amorphous InGaZnO4 with 6.9 OH per nm², reaction O-SnBr3* + H2O → O-SnBr2(OH)* + HBr (co-reactant's ligand exchange; following O-H* + SnBr4 → O-SnBr3* + HBr; the grafted Sn is bonded to three O of the surface), 1.16 nm² cell by r²SCAN+rVV10 (remark: not checked against measurements; one patch of a glass that a learned potential made; other bonds change too) → reaction energy (from the separated reactants to the separated products) 0.81 eV, reaction energy (from the separated reactants to the adsorbed products, before desorption) 0.41 eV, desorption energy of the gaseous product 0.40 eV
reaction Al(CH3CH(CH2)CH3)2* + ZrCp2Cl2* → Al(CH3CH(CH2)CH3)2Cl* + ZrCp2Cl* on Al-terminated D023-ZrAl3(110) by optB88-vdW//rev-vdW-DF2 (remark: this method puts whole depositions too far uphill) → reaction energy (each species adsorbed separately) -0.40 eV
the reaction Ta(CH3)(NH)Cl2* → Ta(CH3)Cl2* + NH* on N-terminated ε-TaN(10-11) by RPBE//rev-vdW-DF2 (remark: this method puts whole depositions too far uphill) → reaction energy (each species adsorbed separately) 0.18 eV
adsorbed Ti(N(CH3)2)2(NH3)Cl2 → adsorbed Ti(N(CH3)2)2(NH2)Cl2 + adsorbed H on a mixed-terminated (N/Ti) TiN(100) slab by optB88-vdW//rev-vdW-DF2 (remark: this method puts whole depositions too far uphill) → reaction energy (each species adsorbed separately) 0.36 eV
*SiH2F → *SiH2 + *F on the Co/Si-terminated CoSi2(110) facet by r²SCAN+rVV10//rev-vdW-DF2 (remark: not checked against measurements) → reaction energy (each species adsorbed separately) 0.17 eV
the reaction CH2CHCHCH2* → CH2CHCHCH* + H* on Si-terminated hexagonal MoSi2(10-11) by r²SCAN+rVV10//rev-vdW-DF2 (remark: not checked against measurements) → reaction energy (each species adsorbed separately) -0.30 eV
CH3Cl* → CH3* + Cl* on Cu(111) by optB88-vdW//rev-vdW-DF2 (remark: not checked against measurements) → reaction energy (each species adsorbed separately) -0.73 eV
the reaction HCHO* → CH2* + O* on Ru(0001) precovered with 5.9 CH3 per nm², 1.02 nm² cell by RPBE//rev-vdW-DF2 (remark: not checked against measurements) → reaction energy (each species adsorbed separately) -0.90 eV